Task: estimate the r2SCAN + SOC result for orthorhombic YMnAlS4 (space group Imma).
Answer: orbital moments (spins along b, Mn) 0.005 μB and orbital moments (spins along c, Mn) 0.005 μB

Q: What does r2SCAN + SOC give for tetragonal MnFeZn2 (space group P4mm)?
A: The orbital moments (spins along c, Mn) is 0.003 μB, the orbital moments (spins along c, Fe) is 0.050 μB, the orbital moments (spins along a, Mn) is 0.007 μB and the orbital moments (spins along a, Fe) is 0.055 μB.